First-principles data

crystal, case, functional, remark, "log10 of the net rate per site in s⁻¹ at 150 °C, for this reaction in the absence of competing ones", "log10 of the net rate per site in s⁻¹ at 250 °C, for this reaction in the absence of competing ones", "log10 of the net rate per site in s⁻¹ at 350 °C, for this reaction in the absence of competing ones"
a-HfO2 with a surface OH coverage of 6.7 per nm², "reaction O-H* + HfCl4 → O-HfCl3* + HCl at a full inhibitor layer of butyl(dimethylamino)dimethylsilane (bound by SiMe2(nBu)(NMe2) + H* → SiC6H15* + C2H7N; 2.5 per nm²), less one molecule per cell,, 10 Pa gas pressure, 1.19 nm² cell", transition-state theory on ωB97M-V//r2SCAN+rVV10, not checked against measurements; one patch of a glass that a learned potential made; with estimated vibrations, -0.9, 1.8, 3.4